{"formula": "Ba2YMoO6", "sg": "I4/mmm", "xc": "r2SCAN+U shifted to the HSE06 gap", "refractive index for 589 nm light polarised normal to the c axis": 2.25, "c-axis refractive index at 589 nm": 2.31}
{"formula": "C18H30N4S2", "sg": "P-1", "xc": "r2SCAN+rVV10 shifted to the HSE06 gap", "589 nm refractive index along an indicatrix axis inclined at 26° to b": 1.57, "refractive index at 589 nm at 29° to the c axis": 1.75, "refractive index at 589 nm in a direction 31° from the a axis": 1.79}
{"formula": "LiAgPdBr6", "sg": "P-31c", "xc": "r2SCAN+rVV10 shifted to the HSE06 gap", "refractive index for 589 nm light polarised normal to the c axis": 2.43, "c-axis refractive index at 589 nm": 2.06}
{"formula": "AlB12H12", "sg": "P-1", "xc": "r2SCAN+rVV10 shifted to the HSE06 gap", "refractive index n for 589 nm light polarised nearly perpendicular to (010)": 2.00, "index of refraction at 589 nm almost perpendicular to the ab-plane": 2.12, "refractive index at 589 nm in a direction 4° from the a axis": 2.38}
{"formula": "CaScNpO6", "sg": "P-31c", "xc": "r2SCAN shifted to the HSE06 gap", "refractive index for 589 nm light polarised normal to the c axis": 2.21, "c-axis refractive index at 589 nm": 2.01}
{"formula": "K2TeS4", "sg": "C2/m", "xc": "r2SCAN+rVV10 shifted to the HSE06 gap", "principal refractive index at 589 nm (axis close to the bc-plane normal)": 2.32, "refractive index along the b axis at 589 nm": 3.10, "refractive index at 589 nm at 6° to the c axis": 3.27}
{"formula": "Na2CdPuSe4", "sg": "P2/m", "xc": "r2SCAN+rVV10 shifted to the HSE06 gap", "refractive index at 589 nm at 31° to the c axis": 2.50, "refractive index at 589 nm in a direction 12° from the a axis": 2.72, "refractive index along the b axis at 589 nm": 2.74}
{"formula": "NaFe2Mo2O8(OH)·H2O", "sg": "Cm", "xc": "r2SCAN+U shifted to the HSE06 gap", "refractive index along the b axis at 589 nm": 2.02, "refractive index at 589 nm at 5° to the c axis": 2.08, "principal refractive index at 589 nm (axis close to the bc-plane normal)": 2.13}
{"formula": "Zn2GeSiAs4", "sg": "I-42m", "xc": "r2SCAN shifted to the HSE06 gap", "refractive index for 589 nm light polarised normal to the c axis": 3.31, "c-axis refractive index at 589 nm": 3.89}
{"formula": "Ba2CdB6O12", "sg": "R-3", "xc": "r2SCAN shifted to the HSE06 gap", "refractive index for 589 nm light polarised normal to the c axis": 1.72, "c-axis refractive index at 589 nm": 1.63}
{"formula": "Fr2NiSe2", "sg": "Immm", "xc": "r2SCAN+rVV10 shifted to the HSE06 gap", "refractive index na at 589 nm": 2.93, "refractive index along the b axis at 589 nm": 2.44, "c-axis refractive index at 589 nm": 2.23}
{"formula": "Mg30NiFeO32", "sg": "P4/mmm", "xc": "r2SCAN+U shifted to the HSE06 gap", "refractive index for 589 nm light polarised normal to the c axis": 1.75, "c-axis refractive index at 589 nm": 1.76}